When Sc<sub>3</sub>Ni<sub>2</sub>Zn [No. 123] is calculated with r2SCAN meta-GGA, the cell volume per atom is 16.5 Å³/atom.

When the Mössbauer hyperfine parameters of 99Ru in Sc<sub>2</sub>Ru<sub>3</sub>Zn [No. 166] is calculated with r2SCAN meta-GGA, the Ru Mössbauer shift δ (w.r.t. Ru metal) is 0.07 mm/s, the Ru quadrupole coupling constant is -0.38 mm/s, the Ru-site V<sub>zz</sub> is -4.88 ×10²¹ V/m² and the ruthenium electric field gradient (EFG) asymmetry parameter is 0.75.

When CsMnIO<sub>6</sub> [No. 149] is calculated with r2SCAN + spin-orbit coupling, the MAE density is 0.069 MJ/m³ and the magneto-crystalline anisotropy energy E<sub>MCA</sub> is 0.065 meV per magnetic atom.

We ran r2SCAN meta-GGA on La<sub>3</sub>Rh<sub>7</sub>Ir<sub>2</sub> [No. 166] and found that its maximum ρλ over the transport axes is 15.4 ×10⁻¹⁶ Ω m².

We ran r2SCAN+U on ScV<sub>2</sub>O<sub>4</sub> [No. 141] and found that its volume-normalised absorption cross-section of a small spherical particle in water over 400–700 nm is 2.2 μm²/μm³ and its volume-normalised absorption cross-section of a small spherical particle in water over 700–1350 nm is 1.2 μm²/μm³.

We ran r2SCAN meta-GGA on Zr2NbPt9 [P4/mmm] and found that its maximum ρλ over the transport axes is 46.9 ×10⁻¹⁶ Ω m² and its transport spin polarization is 11 %.

When NaBiO<sub>2</sub> [No. 13] is calculated with r2SCAN meta-GGA, the Na-site V<sub>zz</sub> is -1.04 ×10²¹ V/m², the sodium electric field gradient (EFG) asymmetry parameter is 0.17, the absolute value of the nuclear quadrupole coupling constant of sodium is 2.62 MHz, the highest nuclear quadrupole resonance frequency of sodium is 1.32 MHz, the Bi-site V<sub>zz</sub> is -59.5 ×10²¹ V/m² and the bismuth electric field gradient (EFG) asymmetry parameter is 0.73.

When Ba3PdSb2 [Pnma] is calculated with r2SCAN+rVV10, the cell volume per atom is 35.8 Å³/atom.

When Rb<sub>8</sub>As<sub>2</sub>Te [No. 71] is calculated with r2SCAN+rVV10, the As-site V<sub>zz</sub> is -4.00 ×10²¹ V/m², the arsenic electric field gradient (EFG) asymmetry parameter is 0.06, the absolute value of the nuclear quadrupole coupling constant of arsenic is 30.0 MHz, the highest nuclear quadrupole resonance frequency of arsenic is 15.0 MHz, the Te-site V<sub>zz</sub> is 7.04 ×10²¹ V/m² and the tellurium electric field gradient (EFG) asymmetry parameter is 0.26.

We ran r2SCAN+rVV10 on Cs2Rh2NpS6 [C2/m] and found that its Cs-site V<sub>zz</sub> is -18.5 ×10²¹ V/m², its cesium electric field gradient (EFG) asymmetry parameter is 0.09, its absolute value of the nuclear quadrupole coupling constant of cesium is 1.53 MHz, its highest nuclear quadrupole resonance frequency of cesium is 0.328 MHz, its Rh-site V<sub>zz</sub> is -1.13 ×10²¹ V/m² and its rhodium electric field gradient (EFG) asymmetry parameter is 0.96.

When NaPaSe<sub>2</sub> [No. 166] is calculated with r2SCAN+rVV10, the real part ε<sub>1</sub> of the complex permittivity for 633 nm light is 1.2 and the imaginary relative permittivity (2nk) at 633 nm is 4.1.

When MgAg<sub>3</sub>Zn<sub>8</sub> [No. 156] is calculated with r2SCAN meta-GGA, the elastic modulus c<sub>11</sub> is 173 GPa, the elastic modulus c<sub>12</sub> is 53.9 GPa, the elastic modulus c<sub>13</sub> is 58.8 GPa, the elastic modulus c<sub>33</sub> is 156 GPa, the elastic modulus c<sub>44</sub> is 36.8 GPa and the elastic modulus c<sub>14</sub> is 0.5 GPa.